We ran r²SCAN+U on Ni6O7 [P-1] and found that its net magnetic moment is 0.00 μB/atom.
We ran HSE06 hybrid DFT on AsIO5 [Cc] (remark: without LO-TO splitting) and found that its highest zone-center phonon frequency is 954 cm-1.
We ran r2SCAN meta-GGA on the (131) surface of HfCrB4 [Cmmm] and found that its work function is 4.61 eV.
We ran r²SCAN+DMFT at 600 K with J = 1.1 eV and a fixed double counting, paramagnetic, with an assumed rate for phonons on FeB-type MnB [Pnma] (j: 1.1, double counting: fixed, bands: r2scan, kelvin: 600) and found that its paramagnet's resistivity at 600 K by DMFT is 160 μΩ cm and its paramagnet's Seebeck coefficient at 600 K by DMFT is 1 μV/K.
When scheelite-type barium tungsten oxide [I4_1/a] is calculated with r²SCAN's bands fitted to HSE06's (with spin-orbit coupling), the band gap of the bands used, in HSE06 with spin-orbit coupling is 6.27 eV.
When LaRh6SiAs3 [P-6m2] is calculated with r2SCAN meta-GGA, the formation energy is -0.87 eV/atom.
We ran r²SCAN+rVV10 on the (10-1) surface of Ca2Al3O6F [P-1] and found that its surface energy is 1.01 J/m2.
When the (100) surface of ZrPd6Zn [P4/mmm] is calculated with r2SCAN meta-GGA, the surface energy is 1.61 J/m2.
We ran BSE on r²SCAN on As2S3O12 [P2_1/c] and found that its linear dichroism of the O K edge is 5.03 Mb and its depth of the O K edge's first peak under the conduction band by the Bethe-Salpeter equation is 3.4 eV.
We ran Boltzmann equation in r²SCAN, with Os's mass set to 101.1 on FeSi-type osmium monosilicide (temperature: 300, grain: 20, mass of: Os, mass: 101.1) and found that its share of the lattice thermal conductivity that is tunnelling between modes at 300 K by the Boltzmann equation in r2SCAN, with one element's mass changed is 0.61 %, its share of the heat-carrying phonons' scattering that is by four-phonon collisions at 300 K by the Boltzmann equation in r2SCAN, with one element's mass changed is 4.6 %, its free path beyond which half of the heat is carried at 300 K by the Boltzmann equation in r2SCAN, with one element's mass changed is 50.3 nm, its lattice thermal conductivity along a at 300 K by the Boltzmann equation in r2SCAN, with one element's mass changed is 18.87 W/(m K), its lattice thermal conductivity along b at 300 K by the Boltzmann equation in r2SCAN, with one element's mass changed is 18.87 W/(m K) and its lattice thermal conductivity along c at 300 K by the Boltzmann equation in r2SCAN, with one element's mass changed is 18.87 W/(m K).
We ran HSE06 hybrid DFT on Mg2InSbO6 [R3] and found that its computed least direct gap is 4.27 eV, its density is 5.67 g/cm³ and its energy above competing phases is -3 meV/atom. When Mg2InSbO6 (rhombohedral Mg3TeO6 type, R-3) is measured, the density is 5.43 g/cm³ (X-ray density).
When SrThN2 [R-3m] is calculated with r²SCANh, of the electrons alone, at long wavelengths, the birefringence is 0.220 and the refractive index is 2.542.